First-principles data

Fe3Co2Ni (P4/mmm) by DFT-PBE -> magnetization M 2.05 μB per atom
InAlO3 (Cm), -2.25% strain applied along the [001] axis by DFT-PBE -> energy difference ΔE with respect to the unstrained lattice 2.876 meV per atom, σ (uniaxial, tension positive) -3.482 GPa
ordered Cs0.5Rb0.5SnBr3 (P4/mmm) by SevenNet-0 (machine-learned potential) -> E_form -1.33 eV/atom
Ni3CuIn2 (P-6m2) by DFT-PBE -> average DOS within approximately ±0.2 eV of the Fermi level 0.521 states/eV per atom
ordered Cd0.8Zn0.2O (I4/mmm) by PBE+D2 (remark: doubtful: it includes the strain energy of another functional's geometry) -> E_form -1.10 eV/atom
K2TiAs2 (Ibam) by DFT-PBE -> lowest optical phonon frequency at Γ (imaginary shown as negative) 56.50 cm^-1
CdSnSi2O7 (C2) by DFT-PBE -> calculated minimum direct band gap 2.774 eV
MgCo6Sn6 (P6/mmm) by MACE-MPA-0 (machine-learned potential) -> bulk modulus 119 GPa
IrRhNiAl3 (P4mm) by DFT (LDA) -> cell volume per atom 12.5 Å^3/atom
Ba3Al2SnO8 (Cm) by rigid-ion Morse (force field) -> lowest optical phonon frequency at Γ (imaginary shown as negative) -85.43 cm^-1
Li2Pt7Pd7 (C2), +0.5% biaxial strain in the (001) plane by DFT-PBEsol -> average DOS within approximately ±0.4 eV of the Fermi level 1.034 states/eV per atom, energy difference ΔE with respect to the unstrained lattice 0.747 meV per atom, average in-plane stress (tensile positive) 1.869 GPa
Ni2SeS (P-6m2), +3% uniaxial strain along [1-100] by r2SCAN+rVV10 -> average DOS within approximately ±0.2 eV of the Fermi level 0.616 states/eV per atom, average electron speed at the Fermi level 3.633 10⁵ m/s
Au3PdSn4 (P-3m1) by MACE-MPA-0 (machine-learned potential) -> cell volume per atom 23.0 Å^3/atom
ordered In0.5Ga0.25Al0.25P (Cm) by DFT-PBEsol -> direction-averaged hole mass mh (harmonic mean) 0.211 m_e
ordered AlTe0.5Se0.25S0.25 (P3m1) by PBE+D3(BJ) -> cell volume per atom 26.6 Å^3/atom
PbP (P4/mmm) by r2SCAN+D3(BJ) -> average DOS within approximately ±0.2 eV of the Fermi level 0.501 states/eV per atom
K4BeP2 (R-3m) by SevenNet-l3i5 (machine-learned potential) -> lowest optical phonon frequency at Γ (imaginary shown as negative) 58.37 cm^-1
Ga6P5As (P-4m2), +1% strain along the [100] axis, no transverse cell relaxation by HSE06@PBE -> calculated minimum direct band gap 2.105 eV
ordered MoS0.5Se0.5Te (P-6m2), P-6m2 ordered phase, 0% dissimilar pairs by r2SCAN+rVV10 -> E_form -0.54 eV/atom
ordered WSe1.75S0.25 (Cm) by PBE+D3(BJ) -> E_form -0.60 eV/atom
GeBiSbTe4, 2D sheet, uniaxial strain of +4% in the sheet plane, transverse to the shortest primitive vector by DFT (LDA) -> ionization energy 5.28 eV
ordered Hg0.5Zn0.5Se0.5Te0.5 (R3m) by DFT (LDA) -> E_form -0.26 eV/atom
ordered RuGe0.25Si0.75 (R3), (0001) biaxial strain, ε∥ = +3%, ε⊥ = 0 by r2SCAN+rVV10 -> calculated Eg 0.18 eV
HfSeTe, 2D sheet, biaxially strained in plane by +4.8% by HSE03 -> calculated Eg 0.89 eV